First-principles data

1. VSi2 (vanadium disilicide) [P6_222], freestanding [0001]-oriented nanowire, 0.48 nm in diameter,, 9-atom V3Si6 repeat unit: DFT-r2SCAN (remark: partly reconstructed from the ideal cut; magnetic here, unlike the bulk, perhaps spuriously; functionals differ widely on its moments; a lower magnetic state may have been missed) largest atomic magnetic moment 1.91 μB, lowest atomic magnetic moment (negative if opposed to the largest) -0.93 μB, net sum of the atomic magnetic moments (per 9-atom cell) 0.16 μB
2. gas-phase dissociative electron attachment e⁻ + GaH2(OtBu) → GaH2 + OtBu⁻: ωB97M-V//ωB97X-D3(BJ) (remark: not checked against measurements) thermochemical threshold energy at 0 K 2.26 eV
3. Cu (copper) [Fm-3m], constant hydrostatic P = 8 GPa, tension ∥ [111], other σij relaxed, σ and ε referenced to the state under P alone: DFT-r2SCAN (remark: not checked against measurements; approximate; only a few wavevectors were tested) true stress at the first instability (an elastic one) 23.4 GPa, engineering tensile strain at the first instability 11.2 %
4. low-density a-InGaZnO4 model with ρ = 5.53 g·cm⁻³, Ga atom (bonded to 5 O; 3.89 Å from the defect) at an O vacancy holding two H (charge 0; as two H on metals; the missing O was bonded to 1 In, 1 Ga and 1 Zn; nearest metals Zn at 2.6 Å, In at 2.6 Å, Ga at 2.7 Å, Zn at 2.9 Å and Zn at 3.2 Å): DFT-r2SCAN (remark: not checked against measurements; a learned potential made the glass; with the core hole its sign may differ) initial-state Ga 1s binding-energy shift (relative to its element's mean in the defect-free film) -0.57 eV, initial-state Ga 1s binding-energy shift (relative to the same atom without the defect) -0.41 eV
5. Co substituting for Ru at the metastable form of the coincidence interface of RuAl(110) with O-terminated α-quartz SiO2(0001), energetically preferred site, 1.26 nm² of interface per solute atom, 10:6 surface cells matched at 0°, mismatch strain of 1.1% and -1% taken up by SiO2: DFT-r2SCAN (remark: an idealized interface, with no sites tried inside the SiO2; the partner has distorted; the clean interface may be only metastable; the host has moments that may be an artifact; the interface was relaxed in a higher electronic state) Voronoi volume of the Co solute 16.4 Å³
6. the aqueous cleavage of the Si-Si bond of SiH(SiH3)(OH)-SiH3 (a cluster model of silicon) by water, 3 further explicit waters, in pure water, associative path: ωB97M-V/SMD//B3LYP-D4 (remark: this method missed its lab check) Gibbs energy of the reactant complex relative to the separated reactants (25 °C) 13.5 kJ/mol, Gibbs energy of the first intermediate relative to the separated reactants (adduct, 25 °C) 95.2 kJ/mol, Gibbs energy of the second transition state relative to the separated reactants (Si-Si breaks, 25 °C) 100.0 kJ/mol, Gibbs energy of the second intermediate relative to the separated reactants (with the bond broken and a new group on the center, 25 °C) 83.2 kJ/mol, Gibbs energy of the third transition state relative to the separated reactants (H transfer, 25 °C) 90.1 kJ/mol, Gibbs energy of the product complex relative to the separated reactants (25 °C) -85.7 kJ/mol
7. WN (tungsten mononitride) [Pm-3m], Si in solid solution, element-rich limits at μi = μi(pure element) or where a vacancy formation energy reaches zero, other compounds neglected: optB86b-vdW on r2SCAN geometries (remark: not checked against measurements; this route is in doubt) equilibrium activation energy of diffusion as an interstitial, from its most stable site (W-rich) 6.66 eV, equilibrium activation energy of diffusion as an interstitial, from its most stable site (N-rich) 6.66 eV
8. Ti adatom on free-standing 1H-MoSe2 monolayer with a Mo monovacancy, adsorption minimum, periodically repeated 80-atom sheet: r2SCAN+rVV10 highest filled level relative to the vacuum (on the atom's side) -5.50 eV, lowest empty level relative to the vacuum (on the atom's side) -5.20 eV
9. isolated Lu⁰–Os⁰ atom pair, lowest-energy electronic solution found, vs. two non-interacting atoms: scalar-relativistic r2SCAN (remark: not checked against measurements; lacks spin-orbit coupling, which matters here) interaction energy (1.8 Å apart) -0.094 eV, interaction energy (2 Å apart) -3.125 eV
10. amorphous Ga-Zn oxide (Ga:Zn = 1:1), Ga atom (bonded to 5 O; 2.40 Å from the defect) at interstitial H (charge -1; as a hydroxyl; nearest metals Ga at 2.4 Å, Ga at 2.5 Å, Zn at 2.5 Å, Ga at 2.7 Å and Ga at 2.9 Å): DFT-r2SCAN (remark: such values missed their lab check; a learned potential made the glass; metals trap two of the electrons, and in HSE06 such forms are almost never as stable as charge +1; includes a lasting rearrangement of the glass) quadrupole coupling C_Q of ⁷¹Ga -10.5 MHz, field-gradient asymmetry η 0.82
11. amorphous SiCN:H dielectric whose H atomic fraction is 21% (represented by Si46N32C26H28), one NO molecule, migration bottleneck in a single cell, within a ring of 11 Si, 7 C and 4 N, nearest atom of the unperturbed glass 1.89 Å from the center, O–H the shortest contact at 2.05 Å: r2SCAN+rVV10 (remark: the glass is a bond-switching model; the search can miss sites where the gas takes an electron or reacts; for the intact gas, which may also react with the glass) length of the hop over the barrier 5.6 Å, largest net move of an atom of the glass in the hop over the barrier 0.5 Å, barrier of that single hop from its shallower side (at coarser settings) 0.47 eV, barrier of that single hop from its deeper side (at coarser settings) 0.61 eV
12. amorphous In-Ga-Zn oxide (In:Ga:Zn = 2:1:1), O atom (neighbours Ga at 1.84 Å (which has 4 O), In at 2.11 Å (4 O), In at 2.18 Å (5 O); 3.23 Å from the defect) at an O vacancy (charge +1; the missing O was bonded to 4 In; nearest metals In at 1.9 Å, In at 2.3 Å, In at 2.5 Å, In at 2.7 Å and In at 3.6 Å): HSE06 on r2SCAN geometries (remark: a learned potential made the glass; this form is never the stable one in HSE06) net s spin on the atom (in its PAW sphere) 0.006 electrons, net p spin on the atom (in its PAW sphere) 0.044 electrons
13. GaBaGe [P6_3/mmc], after r2SCAN structural relaxation: r2SCAN + Boltzmann transport with a constant mean free path (remark: not checked against measurements) transverse orbital magnetoresistance Δρ/ρ (averaged over three axes, with field times mean free path at 100 T nm) 0.94 %, transverse orbital magnetoresistance Δρ/ρ (averaged over three axes, with field times mean free path at 1000 T nm) 38 %, longitudinal orbital magnetoresistance Δρ/ρ (averaged over three axes, with field times mean free path at 100 T nm) 0.15 %, longitudinal orbital magnetoresistance Δρ/ρ (averaged over three axes, with field times mean free path at 1000 T nm) 6.6 %
14. surface reaction Mo(PF2)(PF3)_ads → Mo(PF3)_ads + PF2_ads over Mo(110): rev-vdW-DF2 Mo-P distance in the transition state (breaking bond) 2.75 Å, magnitude of the transition state's imaginary frequency (rigid slab) 117 cm-1, net Bader charge on the adsorbate in the transition state -0.93 e, zero-point correction to the forward barrier -0.02 eV
15. bare Pt(111), one impact of a neutral 6.8 eV Xe atom, incident at 45° from the normal, on a line that passes 0.94 Å from Pt at the top and 1.90 Å from Pt at the top, slab at 0 K: r2SCAN molecular dynamics (remark: one trajectory, not a mean) greatest depth of the Xe (below the host's highest atom, negative above it) -1.87 Å, closest approach of the projectile to any Pt atom 2.31 Å, greatest recoil energy of any of the slab's Pt atoms 0.67 eV
16. gaseous IrO2H, name: hydridodioxoiridium: ωB97X-D3(BJ) Hirshfeld charge on the Ir atom 0.45 e, Hirshfeld charge on each O atom -0.23 e, Hirshfeld charge on the H atom 0.02 e